Computed values

We ran revPBE on CoNiCu in P3m1 and found that its D(E) averaged from about 0.4 eV below to about 0.4 eV above E<sub>F</sub> is 1.032 states/eV per atom, its spin polarization near the Fermi level is -63.51 % and its highest spin moment of any atom is 1.646 μB.
We ran PBEsol on Ge4Si3C in P3m1 and found that its cell length a is 3.744 Å and its c-axis length is 12.47 Å.